Be-doped polar orthorhombic ZrO2 (Pca2₁) with Be on 3.12% of cation sites and charge-compensating vacancies on 1.56% of O sites ((001) film, -2% epitaxial strain, one Zr31BeO63 SQS supercell) was studied in r2SCAN+rVV10, where its mean Bader charge on Be atoms equals 1.76 e, its mean Bader charge on Zr atoms equals 2.69 e and its mean Bader charge on O atoms equals -1.35 e.
Within r2SCAN+rVV10, Be-doped polar orthorhombic Hf0.5Zr0.5O2 (Pca2₁) with Be on 3.12% of cation sites and charge-compensating vacancies on 1.56% of O sites ((001) film, 0% epitaxial strain, one Zr16Hf15BeO63 SQS supercell) is found to have a mean Bader charge on Be atoms of 1.76 e, a mean Bader charge on Hf atoms of 2.73 e, a mean Bader charge on Zr atoms of 2.69 e and a mean Bader charge on O atoms of -1.36 e.